[PBE+D3(BJ)] orthorhombic distrontium silicide (Pnma), (010) facet, film thickness 7.7 Å: surface energy = 0.92 J/m2